DFT results

[DFT-LDA] In2B5N6P (R3m): formation energy = -0.36 eV atom⁻¹